Computed values

DFT-r2SCAN predicts that Rh$_2$Ge (rhodium germanide) in Fm-3m has a Bader volume averaged over Rh sites of 17.2 Å³ and a Bader volume averaged over Ge sites of 11.9 Å³. DFT-r2SCAN gives ScHfZr4Si4 in P4/m a Bader volume averaged over Sc sites of 12.4 Å³, a Bader volume averaged over Hf sites of 17.9 Å³, a Bader volume averaged over Zr sites of 16.4 Å³ and a Bader volume averaged over Si sites of 22.6 Å³. DFT-r2SCAN predicts that the Mg-Ag-Au compound MgAgAu$_6$ in P-6m2 has a Bader volume averaged over Mg sites of 5.7 Å³, a Bader volume averaged over Ag sites of 15.0 Å³ and a Bader volume averaged over Au sites of 19.8 Å³. DFT-r2SCAN gives the Hf-Nb-Zn compound Hf$_6$NbZn$_5$ in Immm a Bader volume averaged over Hf sites of 16.7 Å³, a Bader volume averaged over Nb sites of 21.6 Å³ and a Bader volume averaged over Zn sites of 19.2 Å³. DFT-r2SCAN gives BaCa$_4$Ge$_3$ (barium calcium germanide) in P4/mmm a Bader volume averaged over Ba sites of 32.6 Å³, a Bader volume averaged over Ca sites of 16.8 Å³ and a Bader volume averaged over Ge sites of 48.6 Å³. r2SCAN+rVV10 gives Sr8AsP3Cl4 in R-3m a Bader volume averaged over Sr sites of 20.4 Å³, a Bader volume averaged over As sites of 43.9 Å³, a Bader volume averaged over P sites of 41.9 Å³ and a Bader volume averaged over Cl sites of 35.9 Å³. DFT-r2SCAN gives the Sr-Ga-Bi compound Sr$_4$GaBi in C2/c a Bader volume averaged over Sr sites of 29.5 Å³, a Bader volume averaged over Ga sites of 54.2 Å³ and a Bader volume averaged over Bi sites of 69.6 Å³. DFT-r2SCAN gives Hf3VRh2 in P4/mmm a Bader volume averaged over Hf sites of 14.9 Å³, a Bader volume averaged over V sites of 17.0 Å³ and a Bader volume averaged over Rh sites of 21.7 Å³. DFT-r2SCAN gives BaRhCuSb2 in P4/nmm a Bader volume averaged over Ba sites of 25.5 Å³, a Bader volume averaged over Rh sites of 21.6 Å³, a Bader volume averaged over Cu sites of 16.8 Å³ and a Bader volume averaged over Sb sites of 26.9 Å³. DFT-r2SCAN gives Ti$_6$As$_2$O in C2/m a Bader volume averaged over Ti sites of 12.7 Å³, a Bader volume averaged over As sites of 22.5 Å³ and a Bader volume averaged over O sites of 10.2 Å³. DFT-r2SCAN predicts that the Hf-Zr-Ir-Pd compound HfZrIrPd in F-43m has a Bader volume averaged over Hf sites of 13.5 Å³, a Bader volume averaged over Zr sites of 13.2 Å³, a Bader volume averaged over Ir sites of 25.2 Å³ and a Bader volume averaged over Pd sites of 19.9 Å³. r2SCAN+U+rVV10 predicts that NaVCl$_4$ (sodium vanadium chloride) in C2/c has a Bader volume averaged over Na sites of 8.9 Å³, a Bader volume averaged over V sites of 9.4 Å³ and a Bader volume averaged over Cl sites of 30.8 Å³. DFT-r2SCAN predicts that the Ba-Ag-Ga compound Ba$_3$Ag$_4$Ga$_2$ in C2/m has a Bader volume averaged over Ba sites of 29.5 Å³, a Bader volume averaged over Ag sites of 30.4 Å³ and a Bader volume averaged over Ga sites of 28.7 Å³. DFT-r2SCAN predicts that Hf$_3$Zr$_3$MnTe$_2$ (hafnium zirconium manganese telluride) in P-62m has a Bader volume averaged over Hf sites of 18.5 Å³, a Bader volume averaged over Zr sites of 17.9 Å³, a Bader volume averaged over Mn sites of 21.7 Å³ and a Bader volume averaged over Te sites of 29.9 Å³. DFT-r2SCAN gives the Rh-Pd-Al compound RhPd$_4$Al$_5$ in P4/mmm a Bader volume averaged over Rh sites of 22.4 Å³, a Bader volume averaged over Pd sites of 21.6 Å³ and a Bader volume averaged over Al sites of 6.3 Å³. DFT-r2SCAN predicts that Cu$_2$CoTe$_3$ (copper cobalt telluride) in C2/m has a Bader volume averaged over Cu sites of 14.9 Å³, a Bader volume averaged over Co sites of 12.2 Å³ and a Bader volume averaged over Te sites of 30.1 Å³. r2SCAN+U predicts that Fe4O4(AsO4)3 in P-43m has a Bader volume averaged over Fe sites of 6.8 Å³, a Bader volume averaged over As sites of 8.0 Å³ and a Bader volume averaged over O sites of 15.6 Å³. DFT-r2SCAN gives Y$_2$ScRh$_4$Ge$_3$ (yttrium scandium rhodium germanide) in P-4m2 a Bader volume averaged over Y sites of 15.6 Å³, a Bader volume averaged over Sc sites of 10.8 Å³, a Bader volume averaged over Rh sites of 21.5 Å³ and a Bader volume averaged over Ge sites of 17.6 Å³. r2SCAN+U predicts that U$_2$Rb$_3$Ge$_2$O$_{11}$ in P2$_1$/c has a Bader volume averaged over Rb sites of 27.6 Å³, a Bader volume averaged over U sites of 15.2 Å³, a Bader volume averaged over Ge sites of 8.0 Å³ and a Bader volume averaged over O sites of 17.5 Å³. DFT-r2SCAN predicts that the La-Rh-Pd-Sn compound La$_2$Rh$_3$PdSn$_2$ in P3m1 has a Bader volume averaged over La sites of 21.4 Å³, a Bader volume averaged over Rh sites of 21.3 Å³, a Bader volume averaged over Pd sites of 21.1 Å³ and a Bader volume averaged over Sn sites of 21.8 Å³. DFT-r2SCAN gives the Mn-Ag-Zn compound MnAgZn$_3$ in Cmcm a Bader volume averaged over Mn sites of 13.4 Å³, a Bader volume averaged over Ag sites of 17.2 Å³ and a Bader volume averaged over Zn sites of 14.6 Å³. DFT-r2SCAN gives AlIr$_2$Co$_2$Ti$_2$Mg in P-4m2 a Bader volume averaged over Mg sites of 4.8 Å³, a Bader volume averaged over Ti sites of 9.1 Å³, a Bader volume averaged over Co sites of 15.0 Å³, a Bader volume averaged over Ir sites of 25.7 Å³ and a Bader volume averaged over Al sites of 5.4 Å³. DFT-r2SCAN gives LaCrB₄ in Pbam a Bader volume averaged over La sites of 17.6 Å³, a Bader volume averaged over Cr sites of 10.1 Å³ and a Bader volume averaged over B sites of 9.6 Å³. r2SCAN+U predicts that Ti$_5$Nb$_2$O$_{14}$ (titanium niobium oxide) in Cmmm has a Bader volume averaged over Ti sites of 7.3 Å³, a Bader volume averaged over Nb sites of 9.0 Å³ and a Bader volume averaged over O sites of 12.6 Å³.